Simulation summary

According to PBEsol, Hg2AsI (space group R3m, rhombohedral) has a formation energy from the elements of -0.13 eV per atom.